When NaF5 (I41/amd) (at 10 GPa) is calculated with WC, the theoretical band gap is 1.0 eV.
When AsInSc2Y (No. 123) is calculated with BLYP, the theoretical band gap is 0.0 eV.
We ran r2SCANh on AgCa2Cl6Li (No. 146) (+1% isotropic strain within the (0001) plane) and found that its theoretical band gap is 5.1 eV.
When C4H8I4Sn (No. 114) (+0.5% isotropic strain within the (110) plane) is calculated with DD-r2SCANH, the theoretical band gap is 5.6 eV.
When CoCrTe (No. 63) (at p = 4 GPa) is calculated with HSE06+D3(BJ), the theoretical band gap is 0.0 eV.
When Cl6In2KY (No. 146) is calculated with DD-RSH-CAM (remark: doubtful: the step to a band edge, which was taken from another method's bands, may not hold here), the theoretical band gap is 5.8 eV.
When GeAsSe (Pnna) (+4.5% uniaxial strain along [100]) is calculated with TASK, the theoretical band gap is 2.1 eV.
We ran DD-PBE0 on BaFGaO4Pb2 (No. 140) and found that its theoretical band gap is 3.3 eV.
We ran r2SCAN+SOC on Pd3V (No. 221) (+3% [001] uniaxial strain) and found that its theoretical band gap is 0.0 eV.
When AgAsNi (No. 216) is calculated with HSE12, the theoretical band gap is 0.0 eV.
When CdCu7 (No. 225) (at p = 20 GPa) is calculated with DFT (LDA), the theoretical band gap is 0.0 eV.
We ran DFT (PBEsol) on L21 Co2MnSi (+2.4% biaxial strain parallel to (001), zero out-of-plane strain) and found that its theoretical band gap is 0.0 eV. Experimentally, unstrained Co2MnSi (full-Heusler, Fm-3m) has a band gap of 0 eV (metallic, no gap).
We ran DFT (PBEsol) on Bi4Te4SeS (P2/m) (-2.25% uniaxial strain along [010]) and found that its theoretical band gap is 0.3 eV.
We ran PBEsol+DMFT on AuNiP (No. 129) and found that its theoretical band gap is 0.0 eV.
We ran r2SCAN+rVV10 on carbon diselenide (No. 205) (at p = 1.5 GPa) and found that its theoretical band gap is 2.3 eV.
We ran TASK on Co7Cr (No. 123) (+3% biaxial strain parallel to (001), zero out-of-plane strain) and found that its theoretical band gap is 0.0 eV.